Crystal  Space group  Method  Calculated density [g/cm^3]  Signed distance to the hull of all other phases (positive above) [meV atom⁻¹]  Cohesive energy E_c [eV/atom]
PdBrF  P3m1, no. 156  r2SCAN  5.43  21  3.00